According to r2SCAN, a Zn atom (bonded to 4 O; to 5 O without the defect; 2.27 Å from the defect) at an O vacancy holding two H (charge +2; as one H on metal and a hydroxyl; the missing O was bonded to 1 In, 1 Ga and 2 Zn; nearest metals Ga at 1.8 Å, Zn at 2.1 Å, In at 2.3 Å, Zn at 2.5 Å and Zn at 3.3 Å) in a-InGaZnO4 obtained at a quenching rate of 270 K ps⁻¹ (remark: not checked against measurements; a learned potential made the glass; without the cell's charged background, about 0.2 eV higher per unit of positive charge; with the core hole its sign may differ) has an initial-state ΔBE(Zn 1s) vs. the Zn mean in the defect-free film of -0.17 eV and an initial-state chemical shift of the Zn 1s XPS binding energy from the same atom's defect-free value of 0.05 eV.